In₂GaPAs₂ (space group P3m1), (112̄0) face, film thickness 8.4 Å by GGA-PBE => electron affinity χ 4.0 eV
ZrGeTe₄ (space group Cmc2₁), sheet, 2-layer by HSE06 hybrid DFT => electron affinity χ 4.0 eV